Calculated properties

formula, symmetry, method, result
tetragonal Cu5ScSe4, #82, hybrid DFT (HSE06), theoretical electronic band gap 1.90 eV
orthorhombic VOF, #33, hybrid DFT (HSE06), theoretical Eg^dir 1.86 eV
cubic GdRh2Zn, #225, DFT (r2SCAN), ρ 10.67 g/cm3; E_coh 4.69 eV/atom; electronic DOS g(EF) 0.48 per eV per atom
monoclinic Mn2CrI6, #12, r2SCAN+rVV10, net magnetic moment μ 0.00 μB per atom